Calculated properties

[r2SCAN+rVV10] Ca2HfTiN4 [Pmm2]: computed Kane energy EP of the lowest direct interband transition = 0.72 eV
[r2SCAN+rVV10] hexagonal ZnNa4PCl3 [P63/mmc]: computed Kane energy EP of the lowest direct interband transition = 5.01 eV
[r2SCAN] orthorhombic ordered Sn0.75Ge0.25Te0.25S0.75 [Pmn21]: computed Kane energy EP of the lowest direct interband transition = 2.01 eV
[r2SCAN+rVV10] monoclinic lithium titanium sulfide (Li2TiS3) [C2/c]: computed Kane energy EP of the lowest direct interband transition = 0.12 eV, computed offset of the absorption edge above Eg = 0.42 eV
[r2SCAN+rVV10] orthorhombic indium tin bromide (InSnBr3) [Cmcm]: computed Kane energy EP of the lowest direct interband transition = 0.71 eV
[PBE] hexagonal lithium barium copper arsenide (Li2Ba3CuAs3) [P-6m2], gap: HSE06, wavelength: 589, thickness: 500: computed Kane energy EP of the lowest direct interband transition = 3.69 eV
[r2SCAN] rhombohedral CuBa2O2F [R-3m]: computed Kane energy EP of the lowest direct interband transition = 0.05 eV
[r2SCAN+D4] paraelectric antimony sulfide iodide [Pnma]: computed Kane energy EP of the lowest direct interband transition = 0.21 eV, computed offset of the absorption edge above Eg = 0.13 eV
[r2SCAN+D4] orthorhombic antimony sulfochloride [Pna21]: computed Kane energy EP of the lowest direct interband transition = 0.00 eV
[r2SCAN+rVV10] ZnSiAsP [I212121]: computed Kane energy EP of the lowest direct interband transition = 0.02 eV
[r2SCAN] triclinic Ga2CaAsH2 [P1]: computed Kane energy EP of the lowest direct interband transition = 6.05 eV, computed offset of the absorption edge above Eg = 0.14 eV
[r2SCAN+rVV10] orthorhombic Rb-Sn-Bi compound Rb2SnBi2 [Ibam]: computed Kane energy EP of the lowest direct interband transition = 0.19 eV, computed offset of the absorption edge above Eg = 0.20 eV